formula & space group & system & functional & remark & cell volume per atom [Å³/atom] \\
\hline
CdSnO$_2$ & P4mm & P = 3 GPa & CHGNet 0.3.0+D3(BJ) (machine-learned potential) & doubtful: it relaxed to a cell whose proportions differ from the given one's by over 8% & 15 \\